Simulation summary

Formula; Space group; Case; Theory; Remark; Result
germanium; -; substitutional S next to a single vacancy, at the measured lattice, charge -1, spin 1/2, about Cs symmetry, nucleus: S with 3 Ge at 2.41 Å, part of the defect, 3.84 Å from the atom with the most spin; r2SCAN on HSE06 geometries; "probably depends on the cell's size; sensitive to the k-mesh; the isotropic part lacks core polarization"; "isotropic ³³S hyperfine constant 0.49 MHz; ³³S anisotropic hf interaction constant b (A_parallel = a_iso + 2b) 0.38 MHz"
CH2CHCH2* → CH2CHCH* + H* on the Ni-terminated (100) surface of δ-Ni2Si (b < a < c setting) with 5.7 SiCl/nm² preadsorbed; -; simulation cell of 1.05 nm² in the surface plane; harmonic transition-state theory on rev-vdW-DF2; "this method missed its lab check on clean surfaces' barriers; the layer rearranges into a higher form than its reference, and a lower one may exist"; "log10(k_1/s⁻¹), forward step, T = 200 °C -0.3; log10(k_1/s⁻¹), forward step, T = 300 °C 2.1; log10(k_1/s⁻¹), forward step, T = 400 °C 3.7; log10 of the reverse reaction rate per site in s⁻¹ at unit coverages and 300 °C 5.5"
amorphous Ga-Zn-O with Ga:Zn = 2:1; -; "O atom (bonded to 2 Ga and 1 Zn; 2.58 Å from the defect) at an O vacancy (charge +2; the missing O was bonded to 2 Ga and 1 Zn; nearest metals Zn at 1.8 Å, Ga at 2.1 Å, Ga at 2.6 Å, Zn at 3.0 Å and Ga at 3.3 Å)"; LAK on r2SCAN geometries; "such values missed their lab check; a learned potential made the glass"; ¹⁷O quadrupole coupling C_Q (eQV_zz/h) 6.00 MHz
aluminum vacancy near the Al2O3/Al0.25Ga0.75N(0001) interface; -; in Al0.25Ga0.75N, 4.1 Å from interface 2 (Al0.25Ga0.75N (000-1), N face, against Al2O3), 4 N neighbours; HSE06; one site in one model; "net spin polarization N↑ − N↓ in charge state 0 3 Bohr magnetons; shortest N-N distance across the vacancy in charge state 0 3.43 Å; max. Hirshfeld spin per atom (N, q = 0) 0.72 Bohr magnetons"
hexagonal lanthana; #164; La-site Y next to La-site Y, charge -1, spin 1/2, about C1 symmetry, nucleus: La with 7 O at 2.31 to 2.74 Å, 3.97 Å from the atom with the most spin; HSE06; the defect's images may have set the spin's place; "N↑ − N↓ in the atom's Voronoi cell 0.006 electrons; d-projected spin magnetization within the atom's PAW sphere 0.003 electrons; f-orbital spin population in the atom's PAW sphere 0.002 electrons"
antipolar ZrO2 (Pbca, No. 61) with 1.56% C occupancy of the anion positions and 1.56% of the O positions unoccupied to compensate; -; variable-cell relaxation to zero stress, Zr32CO62 supercell; r2SCAN; not checked against measurements; total energy difference with respect to the polar Pca2_1 polymorph -6.5 meV per formula unit
gas-phase protolysis SiH(CH3)3 + CH3C(O)OH → Si(CH3)3(OC(CH3)(O)) + H2; -; -; CCSD(T)//ωB97X-D3(BJ); -; Δ_rH(298 K) -97.8 kJ mol⁻¹
gas-phase ligand-exchange reaction ReF6 + AlH3 → ReHF5 + AlH2F; -; -; transition-state theory with Eckart tunneling on ωB97M-V//ωB97X-D3(BJ); "not checked against measurements; overstated, as the saddle lies below the reactants; strong spin-orbit coupling is left out"; "log₁₀ of the second-order rate constant (cm³ molecule⁻¹ s⁻¹) in the infinite-pressure limit at 100 °C -13.5; log₁₀ of the second-order rate constant (cm³ molecule⁻¹ s⁻¹) in the infinite-pressure limit at 200 °C -13.5; log₁₀ of the second-order rate constant (cm³ molecule⁻¹ s⁻¹) in the infinite-pressure limit at 300 °C -13.4; log₁₀ of the second-order rate constant (cm³ molecule⁻¹ s⁻¹) in the infinite-pressure limit at 400 °C -13.4"
amorphous SiO2 with 4.1 OH per nm²; -; "band of the antisymmetric Si-O stretch of O bonded to C and Si (mixed with the O-C stretch of CH3 bonded to O; one mode per cell) at the reacting site after the step O-H* + Si(nPr)(OMe)3 → O-Si(OMe)3* + C3H8, 1.5 nm² cell"; r2SCAN+rVV10; "not checked against measurements; one small patch, and a learned potential made the glass; the product may have lower forms"; IR band intensity per simulation cell (electric field along the surface normal) 67 km/mol
β-Si3N4(0001) with 6.0 NH2 and 6.0 NH per nm²; -; "reaction N-SiH2(NEt2)* + N2H4 → N-SiH2(NHNH2)* + HNEt2 (co-reactant's ligand exchange; following N-H* + SiH2(NEt2)2 → N-SiH2(NEt2)* + HNEt2; the grafted Si is bonded to one NH of the surface), 1.50 nm² cell"; r2SCAN+rVV10; -; "zero-point energy correction to the activation barrier from the adsorbed state -0.11 eV; ZPE contribution to the barrier height measured from the separated reactants -0.06 eV; ZPE(adsorbed pre-reaction complex) − ZPE(separated reactants) 0.05 eV; zero-point energy correction to the reaction energy (separated reactants to separated products) 0.01 eV"
second intermediate in the aqueous cleavage of the Si-Si bond of SiF3-SiF3 (a cluster model of silicon) by F⁻; -; "3 further explicit waters, etchant at 1 mol/L, associative path; at this point: adduct"; ωB97M-V/SMD//B3LYP-D4; -; "Wiberg bond order between the central Si and the leaving Si 0.75; IAO partial charge of the central Si 1.66 e; partial charge on the leaving silicon from intrinsic atomic orbital analysis 1.47 e; WBI of the newly formed Si–O bond 0.35"
one H trapped in an O vacancy in amorphous SnO2; -; charge state 0, H bonded to two Sn atoms (1.81 and 1.85 Å), closest O 2.67 Å away from H; r2SCAN; a learned potential made the glass; net Bader charge of H -0.32 e
metal-insulator-metal stack (monoclinic HfO2(010), Mo(110) electrodes, O excess of 5.6 atoms/nm²); -; "O atom (bonded to 3 Hf at 2.06 to 2.17 Å and 1 Mg at 2.28 Å; bonded to the added Mg; 4.4 Å into the monoclinic HfO2(010) from the electrode's outer plane) at Mg on Hf's site (3.2 Å into the monoclinic HfO2(010) from the electrode's outer plane) in a stack"; PBEsol ΔSCF on r2SCAN geometries; "atoms' shifts narrowly missed their lab check; one small model of the interface"; "E_B(O 1s, with defect) − E_B(O 1s, same atom without defect) -0.62 eV; O 1s chemical shift due to initial-state effects, relative to the same atom in the defect-free system -0.69 eV; ΔE_B^final(O 1s), screening term only, vs. the same atom without the defect 0.07 eV"
As dangling bond (backed by one As, one Ga and one In) with added SH near the interface of Al2O3 on As-terminated In0.5Ga0.5As(001); -; top interface Al2O3/In0.5Ga0.5As(001) with As termination, no. 1, 0.9 Å on the In0.5Ga0.5As side; HSE06; "one site in one model; the passivant also bonds to other atoms"; net spin polarization N↑ − N↓ in charge state 0 0.00 Bohr magnetons
theta-aluminum oxide; -; Al-site Hf, charge 0, spin 1/2, on the Al site with 6 O at a mean 1.93 Å, about Cs symmetry, nucleus: O with 2 Al at 1.76 to 1.81 Å and 1 Hf at 2.04 Å, 2.04 Å from the atom with the most spin, mean of 2 alike; PBEsol on HSE06 geometries; -; "isotropic part of the ¹⁷O hyperfine tensor -31.5 MHz; ¹⁷O dipolar hyperfine coupling T (A∥ = a_iso + 2T) -7.33 MHz; nuclear quadrupole coupling constant of ¹⁷O -1.32 MHz; N↑ − N↓ in the atom's Voronoi cell 0.073 electrons"
the second transition state in the aqueous oxidation of the In-P bond of InCl2(H2O)-PH2 (a cluster model of InP) by H2O2; -; "3 further explicit waters, etchant at 1 mol/L, multistep oxidation; at this point: In-O forms and H transfer"; ωB97M-V/SMD//B3LYP-D4; -; WBI of the forming In–O bond 0.18
gaseous HfCl(NMe2); -; name: chloro(dimethylamido)hafnium; G0W0@ωB97X-D3(BJ)//ωB97X-D3(BJ); "not checked against measurements; the spin-orbit correction may lower a closed shell slightly too much"; "ionisation energy of occupied level 13, counted from the highest, degenerate levels grouped 24.0 eV; ionisation energy of occupied level 14, counted from the highest, degenerate levels grouped 27.7 eV"
SiF2CH3(ads) → CH3(ads) + SiF2(ads) on mixed-terminated (Co/Si) CoSi2(110); -; -; rev-vdW-DF2; -; "C-Si bond length in the transition state (breaking bond) 2.17 Å; imaginary frequency of the transition state (magnitude, rigid slab) 173 cm^-1; net Bader charge of the adsorbate at the transition state -0.22 e; ΔZPE‡ (forward) -0.03 eV"
amorphous In-Ga-Zn-O (In:Ga:Zn = 1:1:4); -; "Zn atom (bonded to 3 O; to 4 O without the defect; 1.74 Å from the defect) at an O vacancy (charge 0; the missing O was bonded to 1 In, 1 Ga and 2 Zn; nearest metals Ga at 1.6 Å, Zn at 1.7 Å, In at 2.1 Å, Zn at 2.6 Å and Ga at 3.3 Å)"; LAK on r2SCAN geometries; "such values missed their lab check; a learned potential made the glass"; ⁶⁷Zn quadrupolar coupling constant C_Q -12.8 MHz
reaction Ru(cyclo[CH2CHCHCHCHCH])(PhEt)* → Ru(PhEt)* + cyclo[CH2CHCHCHCHCH]* on Ru(0001); -; PhEt: ethylbenzene; harmonic transition-state theory on rev-vdW-DF2; "this method missed its lab check on barriers; an adsorbate's ring lies on the surface, and has nearly left its metal; only an estimate, as no saddle converged"; "log10(k_1/s⁻¹), forward step, T = 200 °C 9.2; log10(k_1/s⁻¹), forward step, T = 300 °C 10.0; log10(k_1/s⁻¹), forward step, T = 400 °C 10.6"
rock salt GaN with Zn on 25% of the cation sites and Sn on 25% of the cation sites; -; stress-free, one quasi-random Ga24Zn12Sn12N48 cell; PBEsol; not checked against measurements; lattice constant a 4.405 Å
amorphous In-Zn-O with In:Zn = 2:1; -; "H atom (neighbours In at 1.91 Å (which has 3 O), In at 1.93 Å (5 O); nearest O at 2.67 and 2.69 Å) at an O vacancy with one H 2.5 Å away (charge -1; as H on metal; the missing O was bonded to 4 In; the metals nearest to the vacant site are In at 1.6 Å, In at 1.9 Å, In at 2.4 Å, In at 2.6 Å and Zn at 3.6 Å)"; LAK on r2SCAN geometries; "such values missed their lab check, which had only other elements; a learned potential made the glass; it may ionize in a larger cell; metals trap two of the electrons, and in HSE06 such forms are almost never as stable as charge +1"; "C_Q(²H) 0.042 MHz; asymmetry η_Q of the quadrupole coupling tensor 0.43"
TiBr4 at the mono-H-terminated Si(111) surface, one H per topmost Si; -; adsorbed as the whole molecule, 0.87 per square nanometre; HSE06-D3//r2SCAN+rVV10; not checked against measurements; ΔE_ads (negative means binding) -0.60 eV
Al3 Pd2; #164; freestanding 0.8 nm (10-10) film, 7 atomic layers, symmetric Al termination; r2SCAN; this method missed its lab check on elements' work functions; electron work function 4.04 eV